Calculated properties

With PET-MAD-S 1.6 (machine-learned potential), we obtain for rhombohedral In2Al2AsBi3 (space group R3m) a G_VRH of 22.37 GPa, a modulus of elasticity (Hill average) of 57.43 GPa, an elastic stiffness c11 of 78.08 GPa, an elastic stiffness c12 of 29.28 GPa, an elastic stiffness c13 of 24.60 GPa and an elastic stiffness c33 of 84.58 GPa. With SevenNet-0 (machine-learned potential), we obtain for Zr3Rh (space group Pm-3n) a G_VRH of 10.02 GPa, a modulus of elasticity (Hill average) of 29.24 GPa, an elastic stiffness c11 of 136.2 GPa, an elastic stiffness c12 of 110.5 GPa, an elastic stiffness c44 of 8.48 GPa and a ν (Hill average) of 0.459. Calculations on LiIn3P2Se2 (space group P-4m2) with MACE-MPA-0 (machine-learned potential) yield a G_VRH of 19.55 GPa, a modulus of elasticity (Hill average) of 50.67 GPa, an elastic stiffness c11 of 79.77 GPa, an elastic stiffness c12 of 16.76 GPa, an elastic stiffness c13 of 31.45 GPa and an elastic stiffness c33 of 54.48 GPa. With PET-OMAD-S (machine-learned potential), we obtain for tetragonal Si5CGe4 (space group I-4m2) a G_VRH of 53.03 GPa, a modulus of elasticity (Hill average) of 133.4 GPa, an elastic stiffness c11 of 169.5 GPa, an elastic stiffness c12 of 43.10 GPa, an elastic stiffness c13 of 63.60 GPa and an elastic stiffness c33 of 146.9 GPa. Calculations on monoclinic Ca2MnNi2 (space group C2/m) with PET-OMat-S (machine-learned potential) yield a G_VRH of 31.01 GPa, a modulus of elasticity (Hill average) of 78.37 GPa, a ν (Hill average) of 0.264, a longitudinal acoustic velocity (polycrystalline average) of 4.725 km s⁻¹, a polycrystalline transverse sound velocity of 2.677 km s⁻¹ and an elastic Debye temperature θD of 329.9 K. Calculations on BaPdCuAl (space group R3m) with PET-OMat-S (machine-learned potential) yield a G_VRH of 11.44 GPa, a modulus of elasticity (Hill average) of 31.92 GPa, an elastic stiffness c11 of 109.8 GPa, an elastic stiffness c12 of 53.57 GPa, an elastic stiffness c13 of 19.27 GPa and an elastic stiffness c33 of 74.10 GPa. Calculations on Zn2GeSiSb2As2 (space group C2) with PBEsol yield a G_VRH of 33.82 GPa, a modulus of elasticity (Hill average) of 85.65 GPa, a maximum zone-centre vibrational frequency of the computational cell of 351.0 cm⁻¹, a ΔH_mix relative to Zn2GeSiAs4 (I-4) and Zn2GeSiSb4 (I-4) of 29.20 meV/atom, a ν (Hill average) of 0.266 and a longitudinal acoustic velocity (polycrystalline average) of 4.490 km s⁻¹. With SevenNet-l3i5 (machine-learned potential), we obtain for NbRuMo4 (space group Cmm2) a G_VRH of 51.18 GPa, a modulus of elasticity (Hill average) of 143.6 GPa, a ν (Hill average) of 0.403, a longitudinal acoustic velocity (polycrystalline average) of 5.614 km s⁻¹, a polycrystalline transverse sound velocity of 2.261 km s⁻¹ and an elastic Debye temperature θD of 302.7 K. Calculations on tetragonal CaAuN (space group P42/mmc) with PBEsol yield a G_VRH of 43.78 GPa, a modulus of elasticity (Hill average) of 114.4 GPa, an elastic stiffness c11 of 271.1 GPa, an elastic stiffness c12 of 85.23 GPa, an elastic stiffness c13 of 39.93 GPa and an elastic stiffness c33 of 112.7 GPa. Calculations on TiTaCu (space group P4/nmm) with PET-OMat-S (machine-learned potential) yield a G_VRH of 45.99 GPa, a modulus of elasticity (Hill average) of 124.4 GPa, an elastic stiffness c11 of 174.0 GPa, an elastic stiffness c12 of 135.8 GPa, an elastic stiffness c13 of 108.8 GPa and an elastic stiffness c33 of 209.3 GPa. Calculations on Y3Zn2In (space group P4/mmm) with SevenNet-0 (machine-learned potential) yield a G_VRH of 16.96 GPa, a modulus of elasticity (Hill average) of 46.65 GPa, an elastic stiffness c11 of 83.65 GPa, an elastic stiffness c12 of 49.90 GPa, an elastic stiffness c13 of 53.94 GPa and an elastic stiffness c33 of 77.10 GPa. With PBEsol, we obtain for monoclinic NaAgTl2S2Se2 (space group C2) a G_VRH of 9.74 GPa, a modulus of elasticity (Hill average) of 26.90 GPa, a maximum zone-centre vibrational frequency of the computational cell of 269.7 cm⁻¹, a ν (Hill average) of 0.381, a longitudinal acoustic velocity (polycrystalline average) of 2.983 km s⁻¹ and a polycrystalline transverse sound velocity of 1.310 km s⁻¹. Calculations on Zr2Si3C5 (space group Imm2) with PET-OMat-S (machine-learned potential) yield a G_VRH of 99.62 GPa, a modulus of elasticity (Hill average) of 250.7 GPa, a ν (Hill average) of 0.258, a longitudinal acoustic velocity (polycrystalline average) of 8.110 km s⁻¹, a polycrystalline transverse sound velocity of 4.630 km s⁻¹ and an elastic Debye temperature θD of 675.2 K. With PBEsol, we obtain for YSn2N3 (space group P-3m1) a G_VRH of 53.56 GPa, a modulus of elasticity (Hill average) of 143.6 GPa, an elastic stiffness c11 of 235.8 GPa, an elastic stiffness c12 of 107.1 GPa, an elastic stiffness c13 of 102.4 GPa and an elastic stiffness c33 of 259.0 GPa. Calculations on HgPAs (space group R3m) with PBEsol yield a G_VRH of 12.51 GPa, a modulus of elasticity (Hill average) of 32.26 GPa, an elastic stiffness c11 of 91.87 GPa, an elastic stiffness c12 of 22.68 GPa, an elastic stiffness c13 of 14.53 GPa and an elastic stiffness c33 of 17.40 GPa. Calculations on monoclinic Rb2H2Te (space group C2/c) with PET-OMat-S (machine-learned potential) yield a G_VRH of 6.87 GPa, a modulus of elasticity (Hill average) of 16.99 GPa, a ν (Hill average) of 0.236, a longitudinal acoustic velocity (polycrystalline average) of 2.523 km s⁻¹, a polycrystalline transverse sound velocity of 1.483 km s⁻¹ and an elastic Debye temperature θD of 154.2 K. With MACE-MPA-0 (machine-learned potential), we obtain for Ge7C (space group Pm) a G_VRH of 34.71 GPa, a modulus of elasticity (Hill average) of 89.62 GPa, a ν (Hill average) of 0.291, an empirical Vickers hardness estimate of 5.241 GPa, a longitudinal acoustic velocity (polycrystalline average) of 4.695 km s⁻¹ and a polycrystalline transverse sound velocity of 2.549 km s⁻¹. Calculations on AgAsSe (space group Pnma) with PBEsol yield a G_VRH of 11.13 GPa, a modulus of elasticity (Hill average) of 31.23 GPa, a ν (Hill average) of 0.403, a longitudinal acoustic velocity (polycrystalline average) of 3.430 km s⁻¹, a polycrystalline transverse sound velocity of 1.383 km s⁻¹ and an elastic Debye temperature θD of 159.7 K. With SOGGA, we obtain for LiSnAs (space group R-3m) a G_VRH of 28.95 GPa, a modulus of elasticity (Hill average) of 71.97 GPa, an elastic stiffness c11 of 90.35 GPa, an elastic stiffness c12 of 34.94 GPa, an elastic stiffness c13 of 27.77 GPa and an elastic stiffness c33 of 65.42 GPa. Calculations on hexagonal Hf4ZnC2S (space group P-6m2) with MACE-MPA-0 (machine-learned potential) yield a G_VRH of 86.02 GPa, a modulus of elasticity (Hill average) of 211.4 GPa, an elastic stiffness c11 of 278.5 GPa, an elastic stiffness c12 of 90.05 GPa, an elastic stiffness c13 of 69.73 GPa and an elastic stiffness c33 of 183.5 GPa. Calculations on tetragonal Hf4ZnP (space group I422) with SevenNet-0 (machine-learned potential) yield a G_VRH of 43.84 GPa, a modulus of elasticity (Hill average) of 119.3 GPa, an elastic stiffness c11 of 198.4 GPa, an elastic stiffness c12 of 110.0 GPa, an elastic stiffness c13 of 121.7 GPa and an elastic stiffness c33 of 178.2 GPa. With SevenNet-0+D3(BJ) (machine-learned potential), we obtain for Al3GaPAs2Sb (space group P1) a G_VRH of 27.77 GPa, a modulus of elasticity (Hill average) of 73.83 GPa, a maximum zone-centre vibrational frequency of the computational cell of 385.6 cm⁻¹, a ΔH_mix relative to Ga4PAs2Sb (I-4) and Al4PAs2Sb (I-4) of -6.383 meV/atom, a ν (Hill average) of 0.330 and an empirical Vickers hardness estimate of 4.193 GPa. Calculations on monoclinic ordered MgBr0.25Cl0.25I1.5 (space group Cm) with PET-OMAD-S+D3(BJ) (machine-learned potential) yield a G_VRH of 13.87 GPa, a modulus of elasticity (Hill average) of 34.66 GPa, a maximum zone-centre vibrational frequency of the computational cell of 284.5 cm⁻¹, a ΔH_mix relative to Mg2BrI3 (Pm) and Mg2ClI3 (Pm) of -0.025 meV/atom and a ν (Hill average) of 0.250. Calculations on BaRhIrAl2 (space group I-4m2) with PET-OMat-S (machine-learned potential) yield a G_VRH of 39.33 GPa, a modulus of elasticity (Hill average) of 96.75 GPa, an elastic stiffness c11 of 142.4 GPa, an elastic stiffness c12 of 53.83 GPa, an elastic stiffness c13 of 31.53 GPa and an elastic stiffness c33 of 66.40 GPa.